Simulation summary

formula	symmetry	theory	remark	result
rhombohedral FeRu	R-3m	AM05	not the ground state	formation energy 0.2 eV per atom
CuPt-ordered InGaAs2	R3m	PBEsol	-	polycrystalline shear modulus in the Voigt-Reuss-Hill approximation 31.72 GPa; E_Hill 81.04 GPa; elastic stiffness coefficient c11 105.8 GPa; elastic stiffness coefficient c12 40.05 GPa; elastic stiffness coefficient c13 33.13 GPa; elastic stiffness coefficient c33 121.8 GPa